Mg1 Te8 Zn7 [I-42m]
functional: PET-OMAD-S (machine-learned potential)
ΔEf: -0.45 eV per atom

Ge1 Hf1 Ru4 Zn2 [P4/mmm]
functional: r²SCAN
C33: 316.8 GPa
C44: 118.6 GPa
νH: 0.303
polycrystalline longitudinal elastic wave velocity vl: 5.478 km/s
polycrystalline shear wave velocity: 2.913 km/s
Debye temperature ΘD from the average sound velocity: 399.9 K

orthorhombic MnCoSi [Pnma], +2% uniaxial strain along [010], other dimensions held
functional: GGA-PBEsol
computed band gap: 0.00 eV

Ag3 Ta1 [P-6m2]
functional: r²SCAN
C13: 75.00 GPa
C33: 199.2 GPa
C44: 29.16 GPa
νH: 0.364
polycrystalline longitudinal elastic wave velocity vl: 3.861 km/s
polycrystalline shear wave velocity: 1.783 km/s

Sn (tin) [Cmcm], -1.5% (001) biaxial strain
functional: r²SCAN
longest Sn–X distance (X = first-shell neighbor): 2.876 Å
perpendicular strain ε⊥ along the (001) normal: 0.986 %

Hg2 Mg3 S1 Te4 [R3m]
functional: HISS
computed band gap: 1.48 eV

F14 In2 Lu1 Sc3 [Imm2]
functional: HSE
computed band gap: 4.97 eV

Ga2 Se1 Si1 [Aem2]
functional: r²SCAN
volume: 23.2 Å³ per atom